Computed values

Ru [P63/mmc], (10-12) surface, unreconstructed, terrace ending in a close pair of planes, vicinal to (10-11), lowest-energy edge termination in PBEsol, whose least coordinated atom is Ru with 7 neighbours by r2SCAN+rVV10 on rescaled PBEsol geometries (remark: not checked against measurements) -> work function 4.7 eV [experiment: Ru (hcp, P63/mmc): work function = 4.71 eV (298 K)]
Al3Ta [I4/mmm], (110) surface, outer planes as cut: AlTa/Al2/AlTa/Al2 at depths of 0.0/1.4/2.7/4.1 Å, axes: 3.8 × 3.8 × 8.6 Å by optB88-vdW//rev-vdW-DF2 (remark: not checked against measurements) -> work function 4.5 eV [experiment: Al3Ta (phase not stated): work function = 3 eV (1500 K, approximate)]
Mo [Im-3m], (301) surface, unreconstructed, vicinal to (100) by DFT-PBEsol (remark: not checked against measurements) -> work function 4.0 eV [experiment: Mo (Im-3m): work function = 4.6 eV (approximate value)]
S/Cu(100) at 0.25 ML coverage by r2SCAN+rVV10 (remark: the added element's arrangement is assumed) -> work function 5.3 eV
Al2Cu(211) surface [I4/mcm, no. 140], outer planes as cut: Al/Al/Al/Al at depths of 0.0/0.3/0.4/0.7 Å, axes: 6.0 × 6.0 × 4.9 Å by RPBE//rev-vdW-DF2 (remark: not checked against measurements) -> work function 4.1 eV
Ir [Fm-3m], (501) surface, unreconstructed, vicinal to (100) by RPBE on rescaled PBEsol geometries (remark: not checked against measurements) -> work function 5.2 eV [experiment: Ir (fcc, Fm-3m): work function = 5.3 eV (polycrystal)]
AlRu [Pm-3m, no. 221], (5 -1 1) free surface, unreconstructed, vicinal to Al-ended (100), second lowest-energy edge termination in PBEsol at midway chemical potentials, whose least coordinated atom is Al with 4 neighbours, with 1 more Al atom per period than the crystal and its terraces would have by LDA on rescaled PBEsol geometries (remark: not checked against measurements) -> work function 3.9 eV
Al3In surface alloy on Al(111), confined to the top layer by r2SCAN+rVV10 (remark: the added element's arrangement is assumed) -> work function 4.2 eV
Pt2Si(213) surface [I4/mmm, no. 139], outer planes as cut: Pt/Si/Pt/Pt at depths of 0.0/0.3/0.7/1.3 Å, axes: 4.0 × 4.0 × 6.0 Å by rev-vdW-DF2 (remark: not checked against measurements) -> work function 5.3 eV [experiment: Pt2Si (I4/mmm): work function = 5.6 eV (approximate mid-value of reported values)]
Ni2Al3 [P-3m1], (0001) surface, outer planes as cut: Al/Ni/Al/Al at depths of 0.0/0.7/1.7/3.2 Å, axes: 4.0 × 4.0 × 4.9 Å by RPBE//rev-vdW-DF2 (remark: not checked against measurements) -> work function 4.2 eV
NiSi2(553) surface, fluorite structure, unreconstructed, terrace ending in a whole Si-Ni-Si layer, vicinal to (111), lowest-energy edge termination in PBEsol at midway chemical potentials, whose least coordinated atom is Ni with 6 neighbours, stoichiometric by LDA on rescaled PBEsol geometries (remark: not checked against measurements) -> work function 4.8 eV
Si2Ti(113) surface [Fddd, no. 70], outer planes as cut: Si/Si/Si/Ti at depths of 0.0/0.2/0.8/1.0 Å, axes: 4.8 × 8.3 × 8.5 Å by RPBE//rev-vdW-DF2 (remark: not checked against measurements) -> work function 4.6 eV [experiment: Si2Ti (Fddd): work function = 3.95 eV]